Computed values

Task: estimate the HSE06 hybrid DFT result for TaNS [#166].
Answer: theoretical bandgap 1.6 eV